Simulation summary

Compound, Space group, System, Method, Electron affinity [eV]
Pb2SSe, P4/mmm, "(110) surface, 12.0 Å film", TPSS, 3.3